{"compound": "Cu", "space_group": "Fm-3m, No. 225", "system": "glide on (111) with slip vector 1/6[11-2], stretched by 3% perpendicular to the plane, with the work term for that constant stress included", "method": "PBEsol on r2SCAN geometries", "remark": "not checked against measurements", "unstable SFE with out-of-plane relaxation only [mJ/m²]": 149, "GSFE at full slip (normal relaxation only) [mJ/m²]": 36.6}
{"compound": "splitting of Ta(CH3)Cl2* into TaCl2* and CH3* on the Al3Ta(110) surface with aluminum as the outermost layer", "method": "harmonic transition-state theory on r2SCAN+rVV10//rev-vdW-DF2", "remark": "the same calculation in rev-vdW-DF2 missed its lab check on barriers", "log10(k1/s⁻¹), forward step, T = 200 °C": 6.3, "log10(k1/s⁻¹), forward step, T = 300 °C": 7.6, "log10(k1/s⁻¹), forward step, T = 400 °C": 8.5, "base-10 logarithm of the per-site reverse rate constant in s⁻¹ at 300 °C and unit coverages": 8.7}
{"compound": "the reactant complex of the gas-phase insertion MoO2Br2 + SiF2 → MoO2(SiBrF2)Br", "system": "singlet", "method": "ωB97M-V//ωB97X-D3(BJ)", "remark": "not checked against measurements", "ΔH_298 with respect to the isolated reactants [kJ/mol]": -21.1}
{"compound": "a-SiO2 with 4.1 OH/nm²", "system": "etch step (*O)SiF3 + HF(g) → *OH + SiF4(g) (HF breaking the last Si-O back bond, with a neighbouring group of the surface as the proton's relay; once the site has reacted with 1 HF), site with one Si atom initially bonded to three F (1.56, 1.57, 1.57 Å) and one O (1.59 Å), 1.45 nm² surface cell", "method": "ωB97M-V//r2SCAN+rVV10", "remark": "r2SCAN+rVV10 missed its lab check on barriers; a higher saddle may lie on the way; a lower path may exist; one patch of a glass that a learned potential made; one site of one small amorphous model; the saddle covers only a later part of the step; the saddle covers only part of the step; the surface is metastable, as it has a lower form", "Ea,rev (from the adsorbed products) [eV]": 2.04}
{"compound": "2H-MoS2 (space group P63/mmc) doped with 2.3×10²¹ cm⁻³ arsenic occupying 6.25% of the sulfur sites", "system": "layered bulk, periodic dopants (q = 0), undoped r2SCAN+rVV10 cell, w/o SOC", "method": "LAK on r2SCAN+rVV10 geometries", "remark": "not checked against measurements", "no. of itinerant holes per dopant atom": 1}
{"compound": "gas-phase reaction In(MeCp) → In + MeCp", "method": "r2SCAN-D4//PBE0-D3(BJ)", "remark": "not checked against measurements; spin-orbit coupling is treated only roughly", "bond dissociation enthalpy (BDE) at 298 K [kJ/mol]": 288.4}
{"compound": "Ce-doped monoclinic ZrO2 (P21/c) with 12.5% of the cations substituted and the dopants clustered on neighboring sites", "system": "no applied stress or strain, modeled with a Zr28Ce4O64 cell", "method": "LDA", "remark": "not checked against measurements", "one third of the trace of the optical dielectric tensor": 5.57}
{"compound": "a-InGaZnO4 obtained at a quenching rate of 3 K ps⁻¹", "system": "O atom (bonded to 1 In, 1 Ga and 2 Zn at 1.88 to 2.27 Å), defect-free, melt-quenched sample 8", "method": "r2SCAN with semicore states", "remark": "such values missed their lab check; a learned potential made the glass; the sign means little, as η is near 1", "nuclear quadrupole coupling constant C_Q of ¹⁷O [MHz]": -3.78}
{"compound": "an isolated pair of neutral K and Bi atoms", "system": "lowest electronic state found, relative to the separate atoms", "method": "scalar-relativistic CCSD(T)", "remark": "not checked against measurements; lacks spin-orbit coupling, which matters here", "V(r = 1.8 Å) [eV]": 11.30, "V(r = 2 Å) [eV]": 5.768, "V(r = 2.2 Å) [eV]": 3.028, "V(r = 2.4 Å) [eV]": 1.412, "V(r = 2.6 Å) [eV]": 0.355, "V(r = 2.8 Å) [eV]": -0.348}
{"compound": "interstitial N2 in an amorphous In–Ga–Zn oxide with atomic ratio In:Ga:Zn = 2:1:2", "system": "averaged over sites adjacent to voids, EF at the CBM, relative to N2 gas", "method": "r2SCAN", "remark": "a learned potential made the glass; not checked against measurements; without dispersion", "defect formation energy, q = 0 [eV]": 0.89}
{"compound": "TaO2(OH) → TaO(OH) + O (gas phase)", "method": "CCSD(T)//ωB97X-D3(BJ)", "remark": "not checked against measurements", "D_0 [eV]": 6.59}
{"compound": "amorphous WO3 surface bearing 4.1 OH groups per square nanometer, a model of the native oxide on W metal", "system": "reaction Hf(MeCp)2Me2 → Hf(MeCp)2Me* + Me* (Hf(MeCp)2Me2 = dimethylbis(methylcyclopentadienyl)hafnium), simulation cell cross-section 1.46 nm²", "method": "r2SCAN+rVV10", "remark": "this method missed its lab check on barriers; one patch of a glass that a learned potential made", "transition-state energy relative to the adsorbed state [eV]": 0.79, "apparent barrier (transition state vs. separated reactants) [eV]": -0.21}
{"compound": "VO2F2(OH)²⁻ (aq)", "system": "singlet trigonal-bipyramidal complex", "method": "ωB97M-V/SMD//B3LYP-D4 with no outer waters", "HOMO energy [eV]": -9.904, "LUMO eigenvalue (state may have diffuse character) [eV]": 0.717, "continuum-model energy of solvation [kJ/mol]": -914.8, "μ about the COM [D]": 2.30}
{"compound": "Al", "space_group": "Fm-3m, No. 225", "system": "copper replacing aluminum at the intrinsic stacking fault on the (111) plane, relative to the bulk site", "method": "RPBE on rescaled r2SCAN geometries (VASP)", "remark": "not checked against measurements", "relative energy of the site with local hexagonal stacking at a distance of 1.2 Å from the middle of the fault [eV]": 0.041, "site energy at 3.5 Å from the fault center (cubic stacking) [eV]": 0.038, "site energy at 5.8 Å from the fault center (cubic stacking) [eV]": -0.022}
{"compound": "reaction Ru(EtCp)2* → Ru(EtCp)* + (EtCp)* on Ru(0001) precovered with 5.0 H per nm²", "system": "cell cross-section 1.59 nm^2", "method": "harmonic transition-state theory on optB88-vdW//rev-vdW-DF2", "remark": "the same calculation in rev-vdW-DF2 missed its lab check on clean surfaces' barriers; the search may have missed a lower arrangement of the layer; a lower path, on which other bonds change too, may exist; the path may rise further; only an estimate, as no saddle converged; may be too fast, as any rise to the separated fragments isn't counted", "log10(k1/s⁻¹), forward step, T = 200 °C": -4.3, "log10(k1/s⁻¹), forward step, T = 300 °C": -1.2, "log10(k1/s⁻¹), forward step, T = 400 °C": 1.0, "log₁₀ of the reaction probability per gas-surface collision at 300 °C, without blocking by the layer": -6.1}
{"compound": "SiH3OH on Si-terminated tetragonal WSi2(112)", "method": "rev-vdW-DF2", "minimum adsorbate–surface O–Si distance [Å]": 1.97, "length of the O–H bond in the adsorbed state [Å]": 0.98, "length of the O–Si bond in the adsorbed state [Å]": 1.74, "longest Si–H bond in the adsorbed species [Å]": 1.49}
{"compound": "adsorbed palladium cluster of 4 atoms on the clean Ti-terminated TiN(111) surface", "system": "lowest-lying isomer found, unreacted with the support", "method": "RPBE", "remark": "the same calculation in r2SCAN+rVV10 missed its lab check; a larger cell may hold a lower, longer shape; the slab's magnetism may be an artefact", "cluster binding energy per atom with respect to atoms in vacuum (> 0 if bound) [eV]": 4.09, "splitting energy into 2-atom + 2-atom adsorbed clusters [eV]": 0.22}
{"compound": "gas-phase dissociative ionization e⁻ + Mo(NtBu)(NMe2) → Mo(NMe2) + NtBu⁺ (rearranged) + 2 e⁻", "method": "B2GP-PLYP-D3(BJ)//ωB97X-D3(BJ)", "remark": "not checked against measurements", "reaction threshold energy from thermochemistry at 0 K [eV]": 11.08}
{"compound": "m-HfO2", "system": "complex of oxygen-site nitrogen and lithium at an interstitial site, minimum-energy configuration at every charge state", "method": "DD-r2SCAN", "remark": "the pair may not be bound; the supercell may bias an open shell's anisotropy; not checked against measurements", "min eig(Pij), elastic dipole tensor, q = +3, EF − E_VBM = 0 (positive for expansion) [eV]": 2.1, "middle of the three eigenvalues of the elastic dipole P, charge state q = +3, Fermi level pinned at the VBM, P > 0 for expansion [eV]": 7.2, "largest principal value of the elastic dipole tensor in charge state +3 with the Fermi level at the VBM (positive for lattice expansion) [eV]": 12.5}
{"compound": "bcc Ta", "system": "hydrogen at an interstitial site, most stable configuration on the diffusion path", "method": "PBEsol", "remark": "this method missed its lab check", "trace of the relaxation volume tensor [Å³]": 2.7}
{"compound": "an adlayer of atomic I on Si-terminated tetragonal MoSi2(112)", "system": "1.24 nm² cell", "method": "optB88-vdW//rev-vdW-DF2", "remark": "not checked against measurements; the surface itself rearranges", "E_form per adsorbate (mean, 5.6 nm⁻², I2(g) reference) [eV]": -1.40, "E_form per adsorbate (mean, 6.5 nm⁻², I2(g) reference) [eV]": -1.30, "E_form per adsorbate (mean, 7.3 nm⁻², I2(g) reference) [eV]": -1.23, "E_form per adsorbate (mean, 8.1 nm⁻², I2(g) reference) [eV]": -1.11, "E_form per adsorbate (mean, 8.9 nm⁻², I2(g) reference) [eV]": -0.90, "E_form per adsorbate (mean, 9.7 nm⁻², I2(g) reference) [eV]": -0.76}
{"compound": "the gas-phase reaction SbMe2Et → SbMe2 + Et", "method": "r2SCAN-D4//PBE0-D3(BJ)", "bond dissociation enthalpy (BDE) at 298 K [kJ/mol]": 209.9}
{"compound": "Cu2GaSr", "space_group": "R-3m, No. 166", "method": "r2SCAN", "remark": "not checked against measurements", "λep": 0.450, "electron–phonon transport coupling parameter λtr for current along a": 0.475, "transport electron-phonon coupling strength λtr for current along c": 0.565, "logarithmically averaged phonon energy ħω_log [meV]": 10.0}
{"compound": "Ge", "space_group": "Fd-3m, No. 227", "system": "glide on (111) with slip vector 1/2[1-10], shuffle-set slip, 2×10²⁰ valence-band holes per cubic centimeter", "method": "LDA on r2SCAN geometries", "remark": "not checked against measurements", "unstable SFE with out-of-plane relaxation only [mJ/m²]": 1249}